DFT results

| formula | case | method | TS Co···Cl distance (bond cleavage) [Å] | imaginary frequency of the transition state (magnitude, rigid slab) [cm^-1] | Bader charge on the adsorbate in the transition state (net) [e] | ZPE correction to E_a,fwd [eV] |
|---|---|---|---|---|---|---|
| reaction Co(tmeda)Cl2* → Co(tmeda)Cl* + Cl* on Si-terminated CoSi2(111) | tmeda: tetramethylethylenediamine | rev-vdW-DF2 | 3.03 | 52 | -0.85 | -0.01 |